Computed values

1. C interstitial at the asymmetric Σ75 (3 -4 0)/(2 -11 10) GB (θ = 52.2°) in CsCl-structured NiAl, site no. 77 of 108 in order of increasing energy from a machine-learning potential, 0.81 solutes per nm²: r2SCAN (remark: not checked against measurements; may depend on the cell's size) segregation energy from its most stable site in bulk NiAl (negative if bound) -0.39 eV